Computed values

Task: estimate the PBEsol result for WGePbO6 [P2] (at 2 GPa).
Answer: computed E_gap 3.17 eV